First-principles data

AgBiO2 (P21/m)
functional: the RPA on parting layers (on PBEsol's orbitals, with r²SCAN+D4's spacing and relaxation)
RPA exfoliation energy: 29.5 meV/Å^2